First-principles data

When an amorphous Al2O3/bixbyite In2O3(001) heterostructure containing a near-interface C_O center with extra H (z = 0.4 Å into amorphous Al2O3, with z = 0 at interface 1) is calculated with HISS (remark: one site in one model; a metastable level in HSE06; includes a wider rearrangement of the stack; the same calculation in HSE06 missed its lab check), the E(+2/+1) − EV in bixbyite In2O3 is 3.50 eV.